Simulation summary

| crystal | space group | system | method | result |
|---|---|---|---|---|
| RbSnCl3 | P2_1 | - | r2SCAN+rVV10 | calculated VBM–CBM gap 3.8 eV |
| Sc3NiZn2N | Fd-3m | - | DFT (r2SCAN) | shear modulus of elasticity 63 GPa; E 161 GPa |
| In13Ga14Sn2P27 | R3 | - | r2SCANh | heat of formation -0.4 eV per atom |
| La3GaN | Imma | (101) facet | DFT (r2SCAN) | E_surf 0.8 J m⁻² |